Calculated properties

rock-salt NaF (space group Fm-3m), electrons; r2SCAN + SOC; Seebeck coefficient α for a doping density of 1e+18/cm³ at 300 K -421 μV/K; Seebeck coefficient α for a doping density of 1e+19/cm³ at 300 K -229 μV/K; Seebeck coefficient α for a doping density of 1e+20/cm³ at 300 K -77 μV/K
RbLaSeS (space group R3m, no. 160); r2SCAN+rVV10; S c-axis RMS displacement at 298 K 0.107 Å; r.m.s. amplitude of thermal vibration of S transverse to the c-axis at T = 298 K 0.103 Å
magnesium dititanate (space group C2/c, no. 15), at 600 K; r²SCAN; median mean free path of heat carriers 12 nm; median speed of heat-carrying phonons 4.2 km s⁻¹; median heat-carrier lifetime 2.2 ps
barium gallium antimonide (BaGaSb) (space group P3m1, no. 156); r2SCAN+rVV10 and r2SCAN (remark: signs depend on the cell's orientation); piezoelectric constant d15 4.1 pC/N; piezoelectric constant d22 -14.7 pC/N; piezoelectric constant d31 -5.8 pC/N; piezoelectric constant d33 3.1 pC/N